Simulation summary

crystal; symmetry; system; theory; remark; result
AgHg2AlTe4; I-42m; (001) surface, ending in half a plane of Hg over 2 Te, from the bulk band edges; r2SCAN+rVV10; -; VBM depth below vacuum 5.06 eV
BaZn(CO3)F2; P63/m; F vacancy, in the growth that favours it most; r2SCAN with HSE06 band edges; further charges may be stable; "charge-state +1 formation energy (EF at the VB maximum) -2.84 eV; charge-state 0 formation energy (EF at the VB maximum) 2.29 eV; charge-state -1 formation energy (EF at the VB maximum) 7.36 eV"